(01-18) intermetallic BaPt₂Au surface (R-3m, no. 166)
functional: r²SCAN
γ_surf: 0.78 J/m2

TbScSe₂ (terbium scandium selenide) (P-3m1, no. 164), (10-10) surface
functional: r²SCAN
γ_surf: 0.82 J/m2

(0001) MgSi₂As₂Br₂ surface (R-3m, no. 166)
functional: r²SCAN+rVV10
γ_surf: 0.11 J/m2

(001) ordered PbZr₀.₅Ti₀.₅O₃ surface (I4mm, no. 107)
functional: r²SCAN
remark: may be polar
γ_surf: 1.49 J/m2